According to DFT-PBEsol, Bi3SbTe2 (C2/c) has a lattice constant a of 8.122 Å, a lattice constant b of 13.91 Å, a lattice constant c of 7.278 Å, a density of 8.698 g/cm³, a mean distance to the nearest neighbour of 3.145 Å and a β of the conventional cell of 111.2 °.
At the r2SCAN+rVV10 level, substitutional Al on the Sn site in SnGeSe3 (P-31m) (1/6 substitution) shows a lattice constant a of 6.623 Å, a lattice constant c of 6.790 Å, a mean distance from the doped site to its 6 nearest neighbours of 2.622 Å and a change in volume per atom of -0.907 %.
At the DFT-r2SCAN level, NiCoV2Si2 (R-3m) shows a lattice constant a of 3.867 Å, a lattice constant c of 18.83 Å, a density of 5.632 g/cm³, a mean distance to the nearest neighbour of 2.332 Å and a shortest distance between two atoms of 2.303 Å.
At the DFT-PBEsol level, substitutional W on the Ni site in Cu3Au-type Ni3Mn (1/24 substitution) shows a lattice constant a of 3.522 Å, a mean distance from the doped site to its 12 nearest neighbours of 2.522 Å and a change in volume per atom of 1.547 %.
At the DFT-r2SCAN level, Al2NiPd3Zr2 (P3m1) shows a lattice constant a of 4.232 Å and a lattice constant c of 8.490 Å.
At the DFT-r2SCAN level, substitutional Zn on the Al site in AlNiLa (P21/c) (1/8 substitution) shows a lattice constant a of 5.969 Å, a lattice constant b of 6.433 Å, a lattice constant c of 8.183 Å, a mean distance from the doped site to its 3 nearest neighbours of 2.432 Å and a change in volume per atom of -0.223 %.
At the DFT-r2SCAN level, BeBaPH (P3m1) shows a lattice constant a of 4.022 Å and a lattice constant c of 4.971 Å.
According to DFT-r2SCAN, Bi substituting for Te in HgZnTe2 (I-42d) (1 in 16) has a lattice constant a of 6.326 Å, a lattice constant c of 12.75 Å, a mean distance from the doped site to its 4 nearest neighbours of 2.758 Å and a change in volume per atom of 0.348 %.
At the DFT-PBEsol level, substitutional B on the Ga site in Ga2S2Te (I41md) (1/12 substitution) shows a lattice constant a of 7.000 Å, a lattice constant c of 9.979 Å, a mean distance from the doped site to its 4 nearest neighbours of 2.038 Å and a change in volume per atom of -3.103 %.
At the DFT-HSE06 level, substitutional Ga on the Ge site (site 2 of 3) in Ca5Ge3O11 (P-1) (1/6 substitution) shows a lattice constant a of 7.035 Å, a lattice constant b of 7.033 Å, a lattice constant c of 11.08 Å, a mean distance from the doped site to its 4 nearest neighbours of 1.839 Å and a change in volume per atom of 1.394 %.
At the DFT-HSE06 level, Al2SnO4 (Ama2) shows a lattice constant a of 8.332 Å, a lattice constant b of 9.422 Å and a lattice constant c of 5.047 Å.
At the DFT-r2SCAN level, LaPtAuAl2 (P4/nmm) shows a lattice constant a of 4.407 Å, a lattice constant c of 10.40 Å, a density of 9.616 g/cm³, a mean distance to the nearest neighbour of 2.698 Å and a shortest distance between two atoms of 2.480 Å.
At the DFT-r2SCAN level, Rh3Ru (P4/mmm) shows a lattice constant a of 2.682 Å, a lattice constant c of 7.621 Å, a density of 12.41 g/cm³, a mean distance to the nearest neighbour of 2.671 Å and a shortest distance between two atoms of 2.667 Å.
According to DFT-r2SCAN, Ti2InN (R3m) has a lattice constant a of 3.059 Å and a lattice constant c of 21.19 Å.
According to DFT-r2SCAN, PdLa2Ge2 (C2/m) has a lattice constant a of 11.15 Å, a lattice constant b of 4.425 Å and a lattice constant c of 11.36 Å.
According to DFT-r2SCAN, substitutional Ga on the Ge site in Rh3BaGe2 (Imma) (1/12 substitution) has a lattice constant a of 7.312 Å, a lattice constant b of 10.18 Å, a lattice constant c of 5.869 Å, a mean distance from the doped site to its 6 nearest neighbours of 2.545 Å and a change in volume per atom of 0.095 %.